Calculated properties

| Compound | Case | Functional | Remark | Number of contacts per unit area between film O and electrode Rh atoms [per nm²] | Shortest O(film)–Rh(electrode) distance [Å] | Mean contact distance d(O_film–Rh_electrode) [Å] | Number of contacts per unit area between film Hf and electrode Rh atoms [per nm²] | Shortest Hf(film)–Rh(electrode) distance [Å] | Mean contact distance d(Hf_film–Rh_electrode) [Å] |
|---|---|---|---|---|---|---|---|---|---|
| Rh(111)/Pca2_1-Hf₀.₅Zr₀.₅O₂(111)/Rh(111) junction in short circuit | 6 cation planes thick, ordered alloy, fcc Rh strained to fit the film, abrupt single-domain model, polarization counted from cubic fluorite, with 1/2 O removed for each outermost cation at its top interface, polarized toward the top interface, at the interface that the polarization points toward | r²SCAN+rVV10 | not checked against measurements | 2.2 | 2.16 | 2.16 | 19.9 | 2.56 | 3.18 |